TiSi (space group Cmmm, orthorhombic) was studied in DFT (LDA), where its electronic density of states near the Fermi level (within about 0.2 eV) equals 0.598 states/eV per atom.